Compound, System, Method, Remark, Result
wurtzite AlN containing 33.3 at.% lanthanum relative to total cations, "(0001) film, equibiaxial strain +2%, one SQS realization, cell contents Al32La16N48", LDA, the same calculation in HSE06 missed its lab check, theoretical band gap (counting any defect levels) 1.69 eV
polar orthorhombic (Pca21) HfO2 with Tm on 12.5% of the cation sites and compensating vacancies on 3.12% of the O sites, "stress-free, Hf28Tm4O62 SQS supercell, one configuration", HSE, not checked against measurements; 4f levels left out, theoretical band gap (counting any defect levels) 5.44 eV
ZB GaN containing 8.33% magnesium and 8.33% hafnium (cation basis), "stress-free, Ga40Mg4Hf4N48 SQS supercell, one configuration", LDA, the same calculation in HSE06 missed its lab check, theoretical band gap (counting any defect levels) 1.78 eV
a (100) superlattice of rutile TiO2 and GeO2, "2 and 2 cation planes in turn, stress-free, space group Pmn21", HSE06 on r2SCAN+rVV10 geometries, not checked against measurements, theoretical band gap 3.34 eV
the 180° domain wall on (21-30) in wurtzite InN, "an IDB* with a kink every 2½ cells, whose step moves those kinks, at +4% biaxial strain across the polar axis", HSE06 on r2SCAN+rVV10 geometries, not checked against measurements; small changes of the gap are unreliable, "theoretical band gap (of a single domain, on the supercell's k-mesh) 0.50 eV; theoretical band gap (with the walls, on the supercell's k-mesh) 0.51 eV; valence band edge relative to a single domain's 0.00 eV; conduction band edge relative to a single domain's 0.01 eV"
Pbca-phase HfO2:Y (Y on 6.25% of cation sites) with compensating vacancies on 1.56% and further uncompensated vacancies on 1.56% of O sites, "stress-free, Hf30Y2O62 SQS supercell, one configuration", LDA, not checked against measurements, theoretical band gap (counting any defect levels) 1.26 eV
wurtzite-type ZnO containing Sc at 4.17% of cation sites and charge-balancing cation vacancies at 2.08% of cation sites, "stress-free, Zn45Sc2O48 SQS supercell, one configuration", r²SCAN, the same calculation in HSE06 missed its lab check, theoretical band gap (counting any defect levels) 1.19 eV
antipolar orthorhombic (Pbca) HfO2, "clamped to the polar phase's (111) plane at -1% biaxial strain, in its own lowest orientation", HSE06 on r2SCAN+rVV10 geometries, not checked against measurements, theoretical band gap 6.08 eV
monoclinic (P21/c) HfO2 with Mg on 9.38% of the cation sites and compensating vacancies on 4.69% of the O sites, "stress-free, one quasi-random Hf29Mg3O61 cell", LDA, not checked against measurements, theoretical band gap (counting any defect levels) 3.68 eV
"Ga-doped, O-deficient tetragonal ZrO2 (P42/nmc) with Ga on 6.25% of cation sites and compensating vacancies on 1.56% of O sites", "coherent with the (111) plane of the polar phase at +1% biaxial strain, in its own most stable orientation, one SQS supercell (Zr30Ga2O63)", r2SCAN+rVV10, not checked against measurements, theoretical band gap (counting any defect levels) 4.40 eV
the 180° domain wall on (10-10) in wurtzite SiC, the zigzag inversion boundary IDB*, HSE06 on r2SCAN+rVV10 geometries, not checked against measurements; small changes of the gap are unreliable, "theoretical band gap (of a single domain, on the supercell's k-mesh) 3.22 eV; theoretical band gap (with the walls, on the supercell's k-mesh) 3.27 eV; valence band edge relative to a single domain's 0.01 eV; conduction band edge relative to a single domain's 0.05 eV"
"ZrO2 in the antipolar Pbca structure, dual-substituted on the cation sublattice with 3.12% Ga and 3.12% Ta", "stress-free, Zr30GaTaO64 SQS supercell, one configuration", HSE06 on r2SCAN+rVV10 geometries, not checked against measurements, theoretical band gap (counting any defect levels) 5.18 eV